crystal, system, theory, remark, mean energy of the minority-spin W d level in the conduction band above the valence band edge [eV], minority-spin W d conduction-band level bottom above the VBM [eV], "minority-spin W d CB-resonance top, E − E_VBM [eV]", occupancy f of the W-d level in the CB (minority spin) [%], W projection of the minority-spin W d-like band in the CB [%]
"W-doped Zn2SnO4 (P4122), 12.5% W_Sn, 1.5×10²¹ cm⁻³", "periodic array of neutral dopants, at the undoped r2SCAN lattice, no spin-orbit coupling", r2SCAN, "not checked against measurements; dopant states pin the Fermi level, so the carrier count is an estimate", 4.45, 4.15, 4.84, 0.0, 61